* orthorhombic Ni3Rh13 (space group Amm2, No. 38): DFT-r2SCAN heat of formation 0.03 eV per atom
* orthorhombic Ba4Y2Cu5FeO14 (space group Cmmm, No. 65): r2SCAN+U heat of formation -2.21 eV per atom
* orthorhombic Rh6GaAl5 (space group Cmmm, No. 65): DFT-r2SCAN heat of formation -1.09 eV per atom
* BaCa2F7 (space group C2/m): DFT-r2SCAN heat of formation -3.75 eV per atom
* triclinic LiCd4Ge5O14(OH) (space group P-1, No. 2): DFT-r2SCAN heat of formation -1.68 eV per atom
* cubic ScMgPtCu (space group F-43m, No. 216): DFT-r2SCAN heat of formation -0.71 eV per atom
* cubic ZrNiBi (space group F-43m, No. 216): DFT-r2SCAN heat of formation -0.37 eV per atom
* triclinic RbHg2RuBr8 (space group P-1, No. 2): r2SCAN+rVV10 heat of formation -0.73 eV per atom
* cubic CaLa6Se8 (space group Fm-3m, No. 225): r2SCAN+rVV10 heat of formation -2.29 eV per atom
* orthorhombic MnNp3N6 (space group Cmc2_1, No. 36): DFT-r2SCAN heat of formation -1.24 eV per atom
* Cs2NaRhCl6 (space group Fm-3m): r2SCAN+rVV10 heat of formation -1.80 eV per atom
* monoclinic MgV2(PO4)2 (space group C2/c, No. 15): r2SCAN+U heat of formation -2.56 eV per atom